DFT results

## monoclinic Nb<sub>2</sub>CuS<sub>6</sub> (space group C2/m, no. 12)
r2SCAN+rVV10 results
real dielectric function ε<sub>1</sub>(633 nm): 11
imaginary relative permittivity (2nk) at 633 nm: 8.4

## orthorhombic ZnAuSrBa (space group Amm2, no. 38)
r2SCAN results
real dielectric function ε<sub>1</sub>(633 nm): -7.2
imaginary relative permittivity (2nk) at 633 nm: 8.2

## hexagonal GaTi<sub>5</sub> (space group P-62m, no. 189)
r2SCAN results
real dielectric function ε<sub>1</sub>(633 nm): -3.1
imaginary relative permittivity (2nk) at 633 nm: 24

## Sc6WSb2 (space group P-62m)
r2SCAN results
real dielectric function ε<sub>1</sub>(633 nm): -4.1
imaginary relative permittivity (2nk) at 633 nm: 22

## LaPt2Al5 (space group Immm)
r2SCAN results
real dielectric function ε<sub>1</sub>(633 nm): 2.5
imaginary relative permittivity (2nk) at 633 nm: 23

## tetragonal Al<sub>2</sub>Pt<sub>2</sub>CoFeTi<sub>2</sub> (space group P-4m2, no. 115)
r2SCAN results
real dielectric function ε<sub>1</sub>(633 nm): 11
imaginary relative permittivity (2nk) at 633 nm: 18

## tetragonal In<sub>5</sub>AgBa (space group P4/mmm, no. 123)
r2SCAN results
real dielectric function ε<sub>1</sub>(633 nm): -19
imaginary relative permittivity (2nk) at 633 nm: 17

## Hf5Sn4 (space group P63/mcm)
r2SCAN results
real dielectric function ε<sub>1</sub>(633 nm): 4.5
imaginary relative permittivity (2nk) at 633 nm: 21

## monoclinic Ag<sub>3</sub>Ni<sub>2</sub>La<sub>4</sub> (space group P2/m, no. 10)
r2SCAN results
real dielectric function ε<sub>1</sub>(633 nm): -4.3
imaginary relative permittivity (2nk) at 633 nm: 15

## orthorhombic Ir<sub>3</sub>Rh<sub>3</sub>Mo<sub>2</sub> (space group Amm2, no. 38)
r2SCAN results
real dielectric function ε<sub>1</sub>(633 nm): 9.5
imaginary relative permittivity (2nk) at 633 nm: 51

## laitakarite (Bi<sub>4</sub>Se<sub>3</sub>)
r2SCAN+rVV10 results
real dielectric function ε<sub>1</sub>(633 nm): 15
imaginary relative permittivity (2nk) at 633 nm: 19

## monoclinic Ni<sub>2</sub>Sr<sub>3</sub>Sb<sub>4</sub> (space group C2/m, no. 12)
r2SCAN+rVV10 results
real dielectric function ε<sub>1</sub>(633 nm): 1.7
imaginary relative permittivity (2nk) at 633 nm: 14

## tetragonal Al<sub>4</sub>CuRh<sub>2</sub> (space group P4/mmm, no. 123)
r2SCAN results
real dielectric function ε<sub>1</sub>(633 nm): -9.3
imaginary relative permittivity (2nk) at 633 nm: 4.1

## monoclinic Sn<sub>8</sub>Au<sub>2</sub>Ag (space group C2/m, no. 12)
r2SCAN results
real dielectric function ε<sub>1</sub>(633 nm): -27
imaginary relative permittivity (2nk) at 633 nm: 29

## Zr2Ni4AlSb (space group P-3m1)
r2SCAN results
real dielectric function ε<sub>1</sub>(633 nm): 14
imaginary relative permittivity (2nk) at 633 nm: 16

## tetragonal Ir<sub>4</sub>ZrSr<sub>2</sub>Ge<sub>3</sub> (space group P-4m2, no. 115)
r2SCAN results
real dielectric function ε<sub>1</sub>(633 nm): 2.7
imaginary relative permittivity (2nk) at 633 nm: 15

## orthorhombic Ga<sub>6</sub>Ag<sub>2</sub>Sr (space group Immm, no. 71)
r2SCAN results
real dielectric function ε<sub>1</sub>(633 nm): -2.0
imaginary relative permittivity (2nk) at 633 nm: 32

## monoclinic AuPt<sub>3</sub>Pd (space group C2/m, no. 12)
r2SCAN results
real dielectric function ε<sub>1</sub>(633 nm): -22
imaginary relative permittivity (2nk) at 633 nm: 16

## CoNi3P2 (space group Ibam)
r2SCAN results
real dielectric function ε<sub>1</sub>(633 nm): 1.3
imaginary relative permittivity (2nk) at 633 nm: 16

## cubic RuCrVSi (space group F-43m, no. 216)
r2SCAN results
real dielectric function ε<sub>1</sub>(633 nm): 26
imaginary relative permittivity (2nk) at 633 nm: 19

## orthorhombic Al<sub>5</sub>Ni<sub>4</sub>La<sub>2</sub> (space group Fmmm, no. 69)
r2SCAN results
real dielectric function ε<sub>1</sub>(633 nm): 3.0
imaginary relative permittivity (2nk) at 633 nm: 19

## orthorhombic AlCu<sub>6</sub>Sr (space group Immm, no. 71)
r2SCAN results
real dielectric function ε<sub>1</sub>(633 nm): -13
imaginary relative permittivity (2nk) at 633 nm: 9.6

## rhombohedral AgPd<sub>2</sub>Rh (space group R-3m, no. 166)
r2SCAN results
real dielectric function ε<sub>1</sub>(633 nm): -14
imaginary relative permittivity (2nk) at 633 nm: 21

## inverse perovskite InTi<sub>3</sub>N
r2SCAN results
real dielectric function ε<sub>1</sub>(633 nm): 13
imaginary relative permittivity (2nk) at 633 nm: 18